Calculated properties

| Crystal | Symmetry | Case | Method | Remark | Result |
|---|---|---|---|---|---|
| W(001)/orthorhombic Hf0.5Zr0.5O2/W(001) stack | - | W atom (bonded to 1 O at 2.17 Å and 8 W at 2.66 to 3.34 Å; in the electrode's outer plane that the polarization points towards) in a stack | r2SCAN ΔSCF | atoms' shifts narrowly missed their lab check; one small model of the interface | W 4f7/2 core-electron binding energy (CEBE) from the Fermi level, with one-line calibration to experiment 30.67 eV; W 4f binding energy shift relative to the average peak position in the electrode interior -0.29 eV |
| reaction TaI5* + Al* → TaI4* + AlI* on Al-terminated Al3Ta(110) | - | - | RPBE//rev-vdW-DF2 | close to its periodic image, so may depend on the cell's size | ETS − EIS, with the reactants adsorbed separately as the initial state 0.17 eV |
| adsorbed SiBr on the silicon-terminated (210) surface of TiSi (indexed with b < c < a) | - | - | optB88-vdW//rev-vdW-DF2 | the same calculation in rev-vdW-DF2 missed its lab check; some starts fell apart, so it may be short-lived | formation energy E_f with respect to gaseous SiH4, HBr and H2 -1.27 eV |
| Re2N | P6_3/mmc, No. 194 | relaxed using the r2SCAN functional | r2SCAN + spin-orbit coupling + Boltzmann transport with a constant relaxation time | the same calculation in r2SCAN missed its lab check on Hall coefficients for a constant mean free path | ordinary Hall coefficient R0 at 295 K in a weak field parallel to a (negative for electron-like carriers) -1.16 ×10⁻¹⁰ m³/C; normal Hall coefficient at 295 K in a weak magnetic field parallel to c (negative for n-type conduction) -2.15 ×10⁻¹⁰ m³/C; direction-averaged ordinary low-field Hall coefficient RH at 295 K (negative for electrons) -1.49 ×10⁻¹⁰ m³/C |
| 2H-AlN | - | Fe_i defect, defect conc. 1E20/cm3, q = +1, 3 unpaired e⁻, excl. free-carrier scattering | PBEsol (partly with r2SCAN force constants) + T-matrix and Boltzmann transport | the same calculation in r2SCAN missed its lab check on dopants that give free carriers; the defect's scattering is probably a little low; leaves out scattering by the defect's spin or reorientation | κL (⊥ c, 300 K) 133 W/m·K; c-axis lattice thermal conductivity κL at 300 K 125 W/m·K |
| amorphous SiO2 with 4.1 OH/nm² | - | reaction O-H* + Si(nPr)Cl3 → O-Si(nPr)Cl2* + HCl (Si(nPr)Cl3 = trichloro(propyl)silane), 1.45 nm² surface unit cell | r2SCAN+rVV10 | this method missed its lab check on barriers; one patch of a glass that a learned potential made; the slab has a lower form | reaction barrier from the adsorbed state 1.28 eV; apparent barrier (transition state vs. separated reactants) 0.46 eV |
| gaseous SnH2(AsH3) | - | name: (arsine)dihydridotin | ωB97M-V//ωB97X-D3(BJ) | - | energy change on structural relaxation of the cation after vertical ionization -0.57 eV |
| gaseous InH(NEtMe) | - | name: (ethylmethylamido)hydridoindium | ωB97M-V without VV10//ωB97X-D3(BJ) | - | μ_tot 0.82 D |
| bare NiAl (110) substrate | - | C atom (bonded to 3 H and O; one of 4 alike) of intact adsorbed Ti(OMe)4, at a coverage of 1.08/nm² | RPBE ΔSCF on r2SCAN+rVV10 geometries | not checked against measurements | core-level C 1s binding-energy shift (relative to C bonded to 3 H and O in gaseous Ti(OMe)4, after adding the adsorbate-free surface's work function) -0.88 eV |
| the gas-phase dissociation C2F5COF → CF3CF2CO + F | - | parent molecule: pentafluoropropionyl fluoride | ωB97M-V//ωB97X-D3(BJ) | not checked against measurements | 0 K bond dissociation energy 5.07 eV |
| dissociative electron attachment to gas-phase Sn(NH2)4 producing Sn(NH2)3⁻ and NH2 | - | - | B2GP-PLYP-D3(BJ)//ωB97X-D3(BJ) | not checked against measurements | reaction threshold energy from thermochemistry at 0 K 1.09 eV |
| gas-phase negative ion formation via e⁻ + BHBr → BH⁻ + Br | - | - | PBE0-D3(BJ)//ωB97X-D3(BJ) | not checked against measurements | reaction threshold energy from thermochemistry at 0 K 3.62 eV |
| the reactant complex of the gas-phase protolysis NbCl5 + CH3CH(CH3)OH → Nb(CH3CH(CH3)O)Cl4 + HCl | - | singlet | ωB97X-D3(BJ) | - | Nb-Cl internuclear distance for the bond broken in going from reactants to products 2.33 angstrom; Mayer bond order of the reaction's scissile Nb–Cl bond 1.06; H-O internuclear distance for the bond broken in going from reactants to products 0.97 angstrom; Mayer bond order of the reaction's scissile H–O bond 0.93; Nb-O internuclear distance for the bond formed in going from reactants to products 2.26 angstrom; Nb–O Mayer BO (bond made in the reaction) 0.30 |
| gaseous CFBr2I | - | name: dibromofluoroiodomethane | B2GP-PLYP-D3(BJ)//ωB97X-D3(BJ) | - | IP_vert 9.78 eV; adiabatic ionisation energy 9.62 eV |
| a free-standing (001) film of 4 cation layers cut from α-PbO2-type (Pbcn) GeO2 | - | indexed on a 4.3 × 5.3 × 4.8 Å cell, bare | r2SCAN+rVV10 | not checked against measurements; it may have no barrier to the lower form; only metastable | mean effective coordination number CN_eff for cation plane 1 from the top surface and its counterpart from the bottom surface 4.0; mean effective coordination number CN_eff for cation plane 2 from the top surface and its counterpart from the bottom surface 5.85 |
| elementary step Mo((CH3)3CN)(NH3)* → Mo(NH3)* + (CH3)3CN* over β-Mo2N(001) with mixed Mo/N termination | - | - | harmonic transition-state theory on optB88-vdW//rev-vdW-DF2 | the same calculation in rev-vdW-DF2 missed its lab check on barriers; the program warned about an electronic state; the barrier may be too low, as DFT didn't follow the whole path | log10 of the forward rate constant in s⁻¹ at 200 °C 3.9; log10 of the forward rate constant in s⁻¹ at 300 °C 5.6; log10 of the forward rate constant in s⁻¹ at 400 °C 6.9; lg(k_rev/s⁻¹) at 300 °C, site-normalised, unit coverages 6.0 |